Simulation summary

1. HfTlKF6 (P312, trigonal): HSEsol calculated Eg^dir 6.244 eV
2. MgZnSe2 (R-3m): SG4 elastic stiffness c33 133.5 GPa, elastic stiffness c44 38.40 GPa, Poisson's ratio (Voigt–Reuss–Hill average) 0.275, polycrystalline longitudinal elastic wave velocity vl 4.876 km/s, polycrystalline transverse sound velocity 2.719 km/s, Debye temperature derived from elastic moduli 336.8 K